- diamond-cubic Ge in Fd-3m, chromium at an interstitial site, at the measured lattice, charge +1, spin 5/2, about Td symmetry, nucleus: Ge with 4 Ge at 2.45 to 2.51 Å and 1 Cr at 2.86 Å, 2.86 Å from the atom with the most spin, mean of 6 alike: HSE06 (remark: the isotropic part lacks core polarization) isotropic ⁷³Ge hyperfine constant -1.35 MHz, ⁷³Ge axial hyperfine parameter b (defined by A∥ = a + 2b) -0.59 MHz